According to HSE06, Pd₂Ca₂Si (space group Fdd2) has a mean density of states in a window of roughly ±0.4 eV centred on EF of 0.267 states/eV per atom. At the HSE06 level, a substitutional Ba impurity at the La site (Ba_La) in Ga₂ScLa (space group P4/mmm) (substitution level 1/8) (remark: doubtful: it includes the strain energy of another functional's geometry) shows a substitution energy of 1.08 eV. At the HSE06 level, K₄H₃F (space group Pm3̄m) shows a theoretical widest band gap in the vicinity of the Fermi level of 4.571 eV and a theoretical E_gap (HOMO-LUMO) of 4.571 eV. At the MS0 level, the (100) surface of Hf3CSb (space group Cmcm) (7.0 Å film) (remark: doubtful: it includes the strain energy of another functional's geometry) shows a surface energy σ of 2.17 J/m^2. At the r²SCAN+SOC level, the (001) surface of Mo₂WNb₃ (space group Imma) (film thickness 6.8 Å) shows a mean density of states in a window of roughly ±0.2 eV centred on EF of 1.016 states/eV per atom. At the BEEF-vdW level, IrCuLaGe₂ (space group I4̄m2) (remark: doubtful: it includes the strain energy of another functional's geometry) shows a formation energy from the elements of -0.56 eV per atom. According to vdW-DF-cx, the (001) surface of IrSbTe (space group P213) (6.4 Å film) has an IP of 4.87 eV. According to HSE06, a substitutional P impurity at the N site (P_N) in NiLaN (space group P4₂/mmc) (substitution level 1/8) has a mean density of states in a window of roughly ±0.4 eV centred on EF of 0.169 states/eV per atom.